Simulation summary

Within r²SCAN+rVV10, gamma-Si3N4 (space group Fd-3m) (remark: doubtful: it includes the strain energy of another functional's geometry) is found to have a relative energy vs. the P63/m polymorph of 140.8 meV atom⁻¹.